Crystal & Space group & System & Method & Remark & Result \\
\hline
GdYN$_2$ & P-6m2 & - & HSEsol & - & theoretical E$_{gap}$ 1.0 eV \\
ReAu$_2$Cl$_6$ & R-3 & - & rVV10 & not the ground state & mass per unit volume 6.198 g/cm^3; mean nearest-neighbour distance 2.423 Å; cell length a 6.519 Å; c lattice constant 17.31 Å; average of the 3 shortest interatomic distances from the Au site 2.520 Å \\
In$_3$GaSe$_4$ & P3m1 & uniaxial strain ∥ [11-20]: +2% & r2SCAN+D3(BJ) & - & theoretical minimum direct band gap 0.591 eV \\
Y$_2$ScInN$_4$ & Cm & uniaxial strain ∥ [100]: -0.75% & GGA-PBE & - & cell length a 11.06 Å; lattice parameter b 3.383 Å; c lattice constant 5.850 Å; mass per unit volume 6.046 g/cm^3; mean nearest-neighbour distance 2.318 Å; shortest Sc–neighbor distance in the first coordination shell 2.243 Å \\